When zinc metagermanate (ZnGeO$_3$) [Amm2] is calculated with HSE06, the volume is 14 Å³ per atom.

We ran PET-OMat-S (machine-learned potential) on NbCuCo$_4$ [F-43m] and found that its longitudinal speed of sound in a polycrystal is 5.609 km/s, its transverse speed of sound in a polycrystal is 2.868 km/s and its elastic Debye temperature is 416.9 K.

When MnNi$_2$ [Fd-3m] is calculated with HSEsol (remark: not the ground state), the net magnetic moment is 1.9 μB per atom.

When Li$_2$ScBiTe$_4$ [P2/m] is calculated with HSE06, the computed smallest direct gap is 2.079 eV.

When Sc$_2$Zr$_2$Cu [I4/mmm] (fixed Sc$_2$Zr$_2$Ag cell) is calculated with revTPSS, the computed band gap is 0.0 eV.

When CoSn2I6 [C2/m] is calculated with SCAN+rVV10 (remark: doubtful: it includes the strain energy of another functional's geometry), the formation energy is -0.6 eV per atom.

We ran r2SCAN on LiHfIrPb [F-43m] and found that its volume is 17 Å³ per atom.

When CsKS [P4/nmm] is calculated with MVS, the mean electron effective mass is 0.34 electron masses.

We ran r²SCAN+D3(BJ) on selenious anhydride (SeO$_2$) [P4$_2$/mbc] (-2% (001) biaxial strain) and found that its strain normal to the (001) plane is 0.187 %.

We ran BEEF-vdW on Mo5Pt3 [Cmmm] and found that its density of states within about 0.2 eV of the Fermi level is 0.782 states/eV per atom.

When Al$_3$GaGeAs$_2$Se [Cm] is calculated with HSE06, the volume is 23 Å³ per atom.

We ran LDA on ordered SnS$_{0.2}$Se$_{0.8}$ [C2/m] and found that its volume is 25 Å³ per atom.